Formula & Symmetry & Theory & Remark & Formation energy [eV/atom] \\
\hline
triclinic C$_{26}$H$_8$Br$_2$F$_{14}$N$_2$O$_4$ & P$\bar{1}$, No. 2 & optB88-vdW & doubtful: it includes the strain energy of another functional's geometry & -0.7 \\
In5GaP3Sb3 & P3m1 & SG4 & - & -0.1 \\
rhombohedral KLiTlSb & R3m, No. 160 & RPA@r²SCAN & doubtful: it includes the strain energy of another functional's geometry & -0.4 \\
orthorhombic In$_2$Al$_3$P$_4$Sb & Imm2, No. 44 & PET-OMat-S (machine-learned potential) & - & -0.4 \\
CrPt4AuP & P4/mmm & AM05 & doubtful: it includes the strain energy of another functional's geometry & -0.3 \\
V4InC2As & P-6m2 & PET-OMat-S (machine-learned potential) & - & -0.5 \\
rhombohedral Y$_3$Si & R$\bar{3}$m, No. 166 & DFT-PBEsol & - & -0.2 \\
tetragonal Hf$_3$VO$_8$ & P$\bar{4}$m2, No. 115 & SCAN & doubtful: it includes the strain energy of another functional's geometry & -3.5 \\
Mg4Hg3S6Se & R3m & DFT-r2SCAN & - & -1.0 \\
NiMgAs & F-43m & DFT-HSE06 & - & -0.5 \\
tetragonal FeCu$_7$ & I4/mmm, No. 139 & PET-OMat-S (machine-learned potential) & - & 0.1 \\
Fe3PtNi2 & Pmma & SevenNet-0 (machine-learned potential) & - & -0.1 \\